Calculated properties

With HSE (33% exact exchange), we obtain for a crystal of GaN grown at anion share 1 and a temperature of 800 °C, with magnesium doping of 10^15.2 per cm³ an acceptor binding energy of 0.461 eV.